Computed values

When CaCu2Ge in P6_3/mmc, no. 194 is calculated with r2SCAN (remark: metallic, and in good metals electrons carry most of the heat), the B/G is 1.76, the speed of longitudinal sound waves is 4.66 km/s, the transverse speed of sound is 2.65 km/s, the average speed of sound is 2.94 km/s, the Debye temperature is 332 K and the amorphous limit of the lattice thermal conductivity is 0.79 W/(m K).